the loss of one H atom from surface-bound Ru(CH3CH(CH2)CH3)F4 yielding Ru(CH3C(CH2)CH3)F4 and H adsorbates on aluminum-terminated RuAl(100) was studied in RPBE//rev-vdW-DF2 (remark: this method puts whole depositions too far uphill), where its reaction energy for separately adsorbed reactants and products equals -0.05 eV.
Within PBEsol ΔSCF on r2SCAN+rVV10 geometries, a Cl atom (in ClMoO2; bonded to Mo; accepting an H bond from O) of the adsorbed product of the step O-H* + MoO2Cl2 → O-MoO2Cl* + HCl on amorphous InGaZnO4 with 6.9 OH groups/nm² (coverage 0.86 per nm²) (remark: not checked against measurements; one small patch, and a learned potential made the glass; the surface is metastable, as it has a lower form; the product may have lower forms) is found to have a Cl 2p3/2 XPS chemical shift referenced to the Cl atom bonded to Mo in the free MoO2Cl2 molecule of -2.28 eV.
Within a collision-limit estimate on ωB97M(2)//PBE0-D3(BJ), the gas-phase reaction SiH3(NEtMe) → SiH3 + NEtMe (remark: not checked against measurements) is found to have an upper bound on log10(k∞/s⁻¹) at 200 °C of -22.8, an upper bound on log10(k∞/s⁻¹) at 300 °C of -15.6 and an upper bound on log10(k∞/s⁻¹) at 400 °C of -10.5.
A C atom (in C10H31N5Ta; bonded to 3 H and N; one of 10 alike) of reacted Ta(NMe2)5 (turned into C10H31N5Ta (with H from the slab, on O)) on amorphous Al2O3 with 7.2 OH groups/nm² (coverage 0.45 per nm²) was studied in PBEsol ΔSCF on r2SCAN+rVV10 geometries (remark: its lab check passed, but had no case like this; one small patch, and a learned potential made the glass; the surface is metastable, as it has a lower form; other products may be lower), where its C 1s BE (vs. E_vac of the adsorbate-free surface, one-point calibration to experiment) equals 290.59 eV.
Within DD-PBE0 on HSE06 geometries, the P–O complex (P_{Si}–O_{i}) in α-quartz SiO2 (charge 0, spin 1/2, about C2 symmetry, nucleus: O with 1 Si at 1.61 Å and 1 P at 1.65 Å, 2.14 Å from the atom with the most spin, mean of 2 alike) is found to have an a_iso(¹⁷O) of -24.6 MHz, an axial component of the ¹⁷O hyperfine tensor, (A∥ − A_iso)/2 of -18.4 MHz, a ¹⁷O C_Q of -7.09 MHz and a Voronoi atomic spin population ρ of 0.092 electrons.
near-interface V_N, Si3N4 on the polar faces of Al0.25Ga0.75N (5.8 Å into the Al0.25Ga0.75N from interface 2, the N face, (000-1), of Al0.25Ga0.75N against Si3N4, at a site bonded to 2 Al + 2 Ga) was studied in r²SCAN (remark: one site in one model; one charge is only metastable; the same calculation in HSE06 missed its lab check), where its defect transition level (+1/0) above E_V of Al0.25Ga0.75N equals 3.03 eV.
Within r2SCAN+rVV10, HCl adsorbed on Ru(0001), with a quarter layer of O in hcp hollows (2×2) (coverage 0.99 per nm², intact) (remark: at best metastable, as a reacted form is lower in r2SCAN+rVV10) is found to have a sum of the net atomic Bader charges over the adsorbate of 0.06 e and an adsorbate-induced work function change of -0.33 eV.
Within PBEsol on r2SCAN geometries, the model's 2 Zr atoms bonded to five O and two Pt in the amorphous ZrO2 in a stack of amorphous ZrO2 MIM capacitor with Pt(111) electrodes (remark: atoms' shifts narrowly missed their lab check; one small model of the interface; the shift's zero is unsure by a few tenths of an eV) is found to have a mean Zr 3d binding energy shift in the initial-state approximation, relative to the average binding energy in amorphous ZrO2 at 3–5.5 Å from the metal of 0.03 eV, a minimum initial-state ΔE_B(Zr 3d) relative to the mean E_B at 3–5.5 Å from the metal in amorphous ZrO2 of -0.11 eV and a highest initial-state Zr 3d chemical shift referenced to the mean peak position in amorphous ZrO2 between 3 and 5.5 Å from the metal of 0.17 eV.
Within LDA, Hf0.5Zr0.5O2 with the monoclinic P21/c structure, Ni acceptors on 9.38% of the cation sublattice, O-site vacancies (4.69%) providing charge compensation (stress-free, one quasi-random Zr15Hf14Ni3O61 cell) (remark: not checked against measurements) is found to have a ΔE relative to the polar Pca2_1 phase of -31.4 meV per formula unit.
Within transition-state theory on RPBE//r2SCAN+rVV10, the etch step (*Si)GeH2F + HCl(g) → *SiH + GeH2ClF(g) (HCl breaking the last Ge-Si back bond) on Si(111), with one H on each top Si atom (1.15 nm² cell) (remark: r2SCAN+rVV10 missed its lab check on barriers) is found to have a log10 of the rate of passage through the TS in s⁻¹ per free site from the gas-phase reactant at 1 Torr and 25 °C of -26.2, a log10 of the rate of passage through the TS in s⁻¹ per free site from the gas-phase reactant at 1 Torr and 250 °C of -14.0 and a log10 of the rate of passage through the TS in s⁻¹ per free site from the gas-phase reactant at 1 Torr and 600 °C of -7.4.
the gas-phase reaction SbH2(OMe) → SbH2 + OMe was studied in r2SCAN-D4//PBE0-D3(BJ) (remark: not checked against measurements), where its bond-breaking enthalpy at 298 K equals 247.3 kJ/mol.
Within r²SCAN, interstitial H in amorphous Ga-Zn oxide (Ga:Zn = 2:1) (charge -1, with H bonded to Ga at 1.69 Å, Ga at 1.76 Å, and 2.39 Å from the nearest O) (remark: a learned potential made the glass; this method's wavenumbers just missed their lab check) is found to have a highest H vibrational frequency in the harmonic approximation of 1619 cm⁻¹ and a Bader net charge on hydrogen of -0.49 e.
A Ga atom (bonded to 4 O; 3.02 Å from the defect) at an O vacancy holding one H (charge -1; as H on metal; the missing O was bonded to 1 In, 1 Ga and 1 Zn; nearest metals Zn at 1.9 Å, In at 2.2 Å, Ga at 2.4 Å, Ga at 3.0 Å and Ga at 3.4 Å) in amorphous In-Ga-Zn oxide (In:Ga:Zn = 2:1:1) was studied in r²SCAN (remark: such values missed their lab check; a learned potential made the glass; metals trap two of the electrons, and in HSE06 such forms are almost never as stable as charge +1; includes a lasting rearrangement of the glass), where its ⁷¹Ga C_Q equals 24.7 MHz and its EFG asymmetry parameter η equals 0.66.
Within HSE06 on r2SCAN geometries, 3C-SiC (F-43m) with Sb on 1.56% of the C sites (7.6×10²⁰ cm⁻³) (periodic array of neutral dopants, at the undoped r2SCAN lattice, no spin-orbit coupling) (remark: not checked against measurements) is found to have a doping-induced conduction band edge shift (aligned at the host cores) of -0.101 eV, a spectral weight retained by the conduction band edge of 98 % and a percentage contribution of antimony to the conduction band minimum (CBM) of 2.5 %.
A Co-for-Zn substitution in sphalerite ZnSe was studied in r2SCAN with HSE06 band edges (remark: this method missed its lab check on levels), where its zero-phonon energy for hole capture at a centre of charge -1 equals 2.22 eV, its lattice relaxation energy for hole capture by the -1 charge state equals 0.22 eV, its average phonon energy for hole capture in charge state -1 equals 21 meV, its lower bound on the Huang–Rhys factor S for hole capture in charge state -1 equals 10.2, its classical barrier height E_b for nonradiative h⁺ capture at q = -1 equals 4.69 eV and its free-to-bound emission linewidth at 300 K (hole capture in charge state -1) equals 0.26 eV.
A Zn atom (bonded to 4 O; 3.46 Å from the defect) at an O vacancy holding two H (charge +2; as one H on metal and a hydroxyl; the missing O was bonded to 1 In and 2 Ga; nearest metals Ga at 2.0 Å, In at 2.0 Å, Ga at 2.5 Å, Zn at 3.5 Å and Ga at 3.5 Å) in amorphous multicomponent oxide with In, Ga and Zn cations in a mole ratio of 2:3:1 was studied in LAK on r2SCAN geometries (remark: such values missed their lab check; a learned potential made the glass), where its zinc-67 quadrupolar coupling C_Q equals 24.6 MHz.
CH2CH* → CH2* + CH* on the Mo/N-terminated β-Mo2N(001) surface was studied in harmonic transition-state theory on rev-vdW-DF2 (remark: this method missed its lab check on barriers), where its log10 of the forward rate constant in s⁻¹ at 200 °C equals 4.7, its log10 of the forward rate constant in s⁻¹ at 300 °C equals 6.1, its log10 of the forward rate constant in s⁻¹ at 400 °C equals 7.1 and its log10 of the reverse rate coefficient in s⁻¹ per surface site at 300 °C, for unit coverages of the reacting species equals 0.6.
An In atom (with a share of the trapped electrons; neighbours O at 2.13, 2.24 and 2.24 Å; nearest metal In at 2.82 Å; 2.6 Å from the defect) at interstitial H (charge -1; as a hydroxyl; nearest metals Ga at 2.4 Å, Ga at 2.5 Å, In at 2.6 Å, Ga at 2.7 Å and In at 2.9 Å) in amorphous multicomponent oxide with In, Ga and Zn cations in a mole ratio of 1:4:1 was studied in HSE06 ΔSCF on r2SCAN geometries (remark: not checked against measurements; a learned potential made the glass; metals trap two of the electrons, and in HSE06 such forms are almost never as stable as charge +1; includes a lasting rearrangement of the glass; without the cell's charged background, about 0.2 eV higher per unit of positive charge), where its In 3d core-level binding energy shift relative to the In average in the defect-free film equals -0.13 eV.
Within HSE06 on r2SCAN+rVV10 geometries, a 5-layer stack of MoS2 in AbA CaC AbA BcB CaC stacking (sites lettered from the bottom, anions in capitals) (remark: not checked against measurements) is found to have a computed band gap of 1.46 eV.
Within transition-state theory on rev-vdW-DF2//r2SCAN+rVV10, H2O adsorbed on a full inhibitor layer of hexamethyldisilazane (bound by SiMe3(NHSiMe3) + H* → SiC3H9* + SiC3H11N; 2.5 per nm²) on amorphous HfO2 with 6.7 OH/nm² (1.19 nm² cell) (remark: r2SCAN+rVV10 missed its lab check on layers' densities and losses; one patch of a glass that a learned potential made) is found to have a molecular desorption activation energy from the local Arrhenius slope at 250 °C of 0.75 eV, a log10[k_des,mol (s⁻¹)] at 150 °C of 7.6, a log10[k_des,mol (s⁻¹)] at 250 °C of 9.3, a log10[k_des,mol (s⁻¹)] at 350 °C of 10.5 and a log10[k_des,mol (s⁻¹)] at 450 °C of 11.3.
Within r2SCAN+rVV10, the reaction P-O + H2O → P-OH + H-O of one molecule with one P-O bond in BPSG (Si28B6P4O75 model, Si:B:P = 14:3:2) (at one 1.57 Å bond picked as typical, with the attacked P bonded to 4 O, and the leaving O to 1 P and 1 Si at an angle of 127° to the bond) (remark: not checked against measurements; the glass is a bond-switching model; other bonds change too) is found to have a relative energy ΔE of the reactant complex (free gas + empty glass = 0) of -0.43 eV.
Within r²SCAN, oxygen interstitial (O_i) in a-In-Ga-Zn-O with In:Ga:Zn = 1:2:1 (at a site where it rests at charge 0 as a peroxide ion, with O bonded to Ga at 1.89 Å, Zn at 2.09 Å, and O bonded to Zn at 2.03 Å, In at 2.16 Å) (remark: a learned potential made the glass; not checked against measurements, and a related check on crystals missed; the RPA puts such levels lower in energy; one site in one model) is found to have a (0/2−) charge transition level below the CBM of 0.99 eV.
wurtzite Al0.67Sc0.33N with Gd on 16.7% of the cation sites (stress-free, one quasi-random Al24Sc16Gd8N48 cell, lowest unconstrained path found for polarization reversal in 48 formula units) was studied in r2SCAN+rVV10 (remark: 4f levels left out), where its volume per cation site at the transition state equals 25.58 Å3, its (c/a)_TS equals 1.466 and its computed band gap (at the transition state) equals 2.34 eV.
An O atom (bonded to 3 In; 2.61 Å from the defect) at an O vacancy holding two H (charge 0; as two H on metals; the missing O was bonded to 3 In and 1 Ga; nearest metals Ga at 1.9 Å, In at 2.2 Å, In at 2.3 Å, In at 2.5 Å and In at 3.4 Å) in non-crystalline In-Ga oxide of metal composition In:Ga = 2:1 was studied in LAK on r2SCAN geometries (remark: such values missed their lab check; a learned potential made the glass), where its ¹⁷O C_Q equals 4.39 MHz.
the reaction cyclo[C(CC)CCHCHCH]* → cyclo[CCCHCHCH]* + C2* on Al/Ir-terminated IrAl(110) was studied in harmonic transition-state theory on optB88-vdW//rev-vdW-DF2 (remark: the same calculation in rev-vdW-DF2 missed its lab check on barriers; a much lower path may exist), where its log10 of the forward rate constant in s⁻¹ at 200 °C equals -3.6, its log10 of the forward rate constant in s⁻¹ at 300 °C equals -0.6, its log10 of the forward rate constant in s⁻¹ at 400 °C equals 1.4 and its log10 of the reverse rate coefficient in s⁻¹ per surface site at 300 °C, for unit coverages of the reacting species equals 0.7.
An ordered monolayer of the thiol C10H5F17S (R-SH → RS* + ½ H2, R = 1H,1H,2H,2H-perfluorodecyl) on clean Au(111) single-crystal surface (3.43 molecules per nm², 1 per cell) was studied in rev-vdW-DF2 (remark: without the metal adatoms that real thiolates bind; without the herringbone reconstruction), where its number of gauche dihedrals in the tail chains equals 0 per cell, its mean molecule–substrate bond count equals 2 per molecule and its mean S_ads–Au_surf bond length equals 2.48 Å.
Within r²SCAN, a Cu-for-Nb substitution in niobium boride (NbB2) in P6/mmm, #191 (remark: not checked against measurements; the ideal crystal is unstable in this method) is found to have a solution energy of Cu relative to bulk Cu and bulk Nb of 2.68 eV.
A Cl atom (bonded to Ti, and to Si of the surface; one of 2 alike) of intact adsorbed TiCl4 on CoSi2(111) (bare, Si-Co-Si termination) (coverage 0.91 per nm²) was studied in r2SCAN ΔSCF on r2SCAN+rVV10 geometries (remark: its lab check passed, but had no case like this; at best metastable, as a reacted form is lower), where its E_B(Cl 2p3/2) (E_F = 0, calibrated to one experimental line) equals 198.76 eV.
Within HSE06-D3(BJ)//r2SCAN+rVV10, the reaction MoO2Cl2 → MoO2Cl* + Cl* (dissociative adsorption) on uncovered β-Ga2O3(010) (1.37 nm² cell) (remark: not checked against measurements) is found to have a precursor-state adsorption energy before reaction (negative = bound) of -3.25 eV, an E(product) − E(separated reactants) of -3.60 eV and a reaction energy relative to the separated reactants, product at the best site found of -4.82 eV.
Within ωB97M-V//ωB97X-D3(BJ), the gas-phase dissociation MoH2F⁻ → MoHF⁻ + H (remark: not checked against measurements) is found to have a dissociation energy at 0 K of 2.79 eV.
a lone Mo ad-atom on Al(111) was studied in transition-state theory on PBEsol with r2SCAN+rVV10's prefactor (remark: the same calculation in r2SCAN+rVV10 missed its lab check on barriers; functionals disagree on its spin), where its surface-diffusion hop rate per path, lowest-barrier direction, 25 °C equals 1.7e+09 s⁻¹, its surface-diffusion hop rate per path, lowest-barrier direction, 100 °C equals 7.8e+09 s⁻¹, its surface-diffusion hop rate per path, lowest-barrier direction, 250 °C equals 4.4e+10 s⁻¹ and its surface-diffusion hop rate per path, lowest-barrier direction, 400 °C equals 1.2e+11 s⁻¹.
Within RPBE on rescaled r2SCAN geometries, the bound F–vacancy pair, with the vacancy on the Al site, in intermetallic CuAl2 in I4/mcm, #140 (F next to 2 Al) (remark: not checked against measurements) is found to have a vacancy trapping energy of interstitial fluorine neglecting zero-point energy (positive when trapping is favorable) of 0.63 eV and a trapping energy of interstitial fluorine at the vacancy (positive if trapping is favourable, including r2SCAN zero-point energy) of 0.64 eV.